HSE06 hybrid DFT predicts that In2B5P3As4 (R3m) (remark: doubtful: this method may have relaxed the cell to another structure than the given one) has a formation energy of 0.00 eV per atom.
DFT (PBEsol) gives monoclinic MgB2O4 (C2/c) a GH of 91.79 GPa, a polycrystalline Young's modulus (Hill) of 230.1 GPa, a νH of 0.253, a longitudinal acoustic velocity (polycrystalline average) of 9.154 km/s and a polycrystalline shear wave velocity of 5.262 km/s.